Simulation summary

## tetragonal Cu3Ta2 (space group I4/mmm)
PBEsol results
formation energy per atom: 0.11 eV/atom

## Co3Ag4Cu (space group P2/m)
PET-OMat-S (machine-learned potential) results
formation energy per atom: 0.38 eV/atom

## rhombohedral Sn3CuAu3 (space group R-3)
PET-OMat-S (machine-learned potential) results
formation energy per atom: -0.07 eV/atom

## tetragonal Al3FeMn2 (space group P4/mmm)
PET-OMat-S (machine-learned potential) results
formation energy per atom: -0.30 eV/atom

## tetragonal MgB2S4 (space group I4/m)
PBEsol results
formation energy per atom: -0.67 eV/atom

## orthorhombic Zr3C2N (space group Immm)
r2SCAN results
formation energy per atom: -1.44 eV/atom

## IrCuZn6 (space group Pmm2)
MACE-MPA-0 (machine-learned potential) results
formation energy per atom: -0.14 eV/atom

## Pb3Zn3SeTe5 (space group P2/m)
PBEsol results
formation energy per atom: -0.23 eV/atom

## Ca2ZnO3 (space group Immm)
RPA@r2SCAN results
formation energy per atom: -2.65 eV/atom

## Pt2NiAl3 (space group P4/mmm)
r2SCAN results
formation energy per atom: -0.89 eV/atom

## orthorhombic ordered SnS0.75Te0.25 (space group Cmmm)
r2SCAN results
formation energy per atom: -0.33 eV/atom

## monoclinic Al5IrTa2 (space group C2/m)
PBEsol results
formation energy per atom: -0.26 eV/atom